Calculated properties

Crystal  Symmetry  Case  Theory  Result
rhombohedral W6AgSe8  R-3, No. 148  -  PET-OMat-S (machine-learned potential)  shear modulus (VRH average) 28.50 GPa; Hill-averaged Young's modulus 73.68 GPa; C11 82.65 GPa; C12 28.65 GPa; C13 45.26 GPa; C33 170.1 GPa
rhombohedral Al2NP  R3m, No. 160  +1.6% isotropic strain within the (10-10) plane  PET-MAD-S 1.6+D3(BJ) (machine-learned potential)  strain energy 6.375 meV per atom; mean biaxial stress (tension positive) 4.210 GPa
monoclinic CrV3P4  Pm, No. 6  +2% isotropic strain within the (001) plane  HSE06 hybrid DFT  average volume per atom 12.9 Å³/atom
monoclinic AuNiS2  P2/c, No. 13  -  r2SCAN meta-GGA  formation enthalpy -0.28 eV atom⁻¹